Al8N2P4SbAs (space group Fmm2) by HSE06 (remark: doubtful: it includes the strain energy of another functional's geometry) => ΔE_f -0.58 eV per atom
AlNbC2 (space group R-3m) by PET-OMAD-S (machine-learned potential) => ΔE_f -0.11 eV per atom
PdF4 (space group I41md) by BLYP => ΔE_f -1.38 eV per atom
Ge2BiSb3Te8 (space group Cm) by PET-MAD-S 1.6 (machine-learned potential) (remark: doubtful: it includes the strain energy of another functional's geometry) => ΔE_f -0.13 eV per atom
LuCuAl (space group P-62m) by PBEsol => ΔE_f -0.47 eV per atom
Ti3NbAl8 (space group Cm) by r²SCAN => ΔE_f -0.46 eV per atom
SrSbO3 (space group R3) by PBEsol+D3(BJ) => ΔE_f -2.15 eV per atom
Sc3Au2Al2Zn2 (space group Cm) by PBEsol => ΔE_f -0.62 eV per atom
Co6HfZrTiSi6 (space group Fmm2) by HSE06 (remark: doubtful: it includes the strain energy of another functional's geometry) => ΔE_f -0.58 eV per atom
Ge8SSe7 (space group Pm) by HSE06 (remark: doubtful: it includes the strain energy of another functional's geometry) => ΔE_f -0.20 eV per atom
Sr4Ag4TeS3Br4 (space group I4mm) by BEEF-vdW (remark: doubtful: it includes the strain energy of another functional's geometry) => ΔE_f -1.27 eV per atom
Ga2SeSTe (space group Cc) by LDA => ΔE_f -0.55 eV per atom
Cu2SnS2Se (space group Cmc21) by revTPSS (remark: doubtful: it includes the strain energy of another functional's geometry) => ΔE_f -0.23 eV per atom
TaPd2Cu (space group I4/mmm) by r²SCAN => ΔE_f -0.32 eV per atom
GaAlAsSb (space group Cm) by HSE06 (remark: doubtful: it includes the strain energy of another functional's geometry) => ΔE_f 0.00 eV per atom
Mg2Zn3S5 (space group Imm2) by PET-OMat-S+D3(BJ) (machine-learned potential) => ΔE_f -1.12 eV per atom
ScTaS4 (space group P2/m), isolated sheet, number of layers: 1 by r2SCAN+D3(BJ) => ΔE_f -1.51 eV per atom
chalcopyrite ZnSnSb2 by PBEsol => ΔE_f -0.02 eV per atom
Ta2V3Re6Si (space group Amm2) by r²SCAN => ΔE_f -0.39 eV per atom
HgTeSe2 (space group C2/m) by LDA (remark: doubtful: it includes the strain energy of another functional's geometry) => ΔE_f -0.07 eV per atom
Al2Te3 (space group R-3) by MS2 (remark: doubtful: it includes the strain energy of another functional's geometry) => ΔE_f -0.40 eV per atom; vs measured: Al2Te3 (phase not stated): formation enthalpy -78 kcal/mol (298 K, combustion microbomb calorimetry)
Y2Sc2Ag7Hg (space group P1) by PET-OMat-S (machine-learned potential) => ΔE_f -0.33 eV per atom
Ti2NbGe2 (space group P4/mbm) by r2SCAN+D3(BJ) => ΔE_f -0.72 eV per atom
Fe5CoRh2 (space group I4/mmm) by PET-OMat-S (machine-learned potential) => ΔE_f -0.02 eV per atom